First-principles data

- RuCrO4 [Cmmm], (100)-oriented surface, 12.6 Å thick film: DFT (PBEsol) (remark: doubtful) surface energy 1.24 J m⁻²
- CaMgPd2Si2 [P-3m1]: DFT (PBEsol) D(E) averaged from about 0.4 eV below to about 0.4 eV above E_F 0.415 states/eV per atom
- Ti3SiO [Cmcm], substitutional F impurity at the O site (FO), 1 in every 6 substituted: HSE06 hybrid DFT D(E) averaged from about 0.4 eV below to about 0.4 eV above E_F 0.328 states/eV per atom
- mitrofanovite Pt3Te4 [R-3m], Al substituting for Pt (next to 3 Pt and 3 Te), 1 in 12: MS-PBEl (remark: doubtful: it includes the strain energy of another functional's geometry) substitution energy 0.45 eV
- Li10CuAgO8 [C2/m]: DFT (PBEsol) bulk modulus K 82 GPa
- In4Al4P7As [Pm], substitutional Ge impurity at the In site (GeIn) (site 3 of 4), 1 in every 8 substituted: vdW-DF-cx (remark: doubtful: it includes the strain energy of another functional's geometry) substitution energy 0.98 eV
- MgY2Sc [P4mm], (110)-oriented surface, 7.4 Å thick film: HSE06 hybrid DFT (remark: doubtful: it includes the strain energy of another functional's geometry) surface energy 1.03 J m⁻²
- Ag2Cu3 [R-3m], (0001) surface, 10.7 Å film: MS-PBEl D(E) averaged from about 0.2 eV below to about 0.2 eV above E_F 0.292 states/eV per atom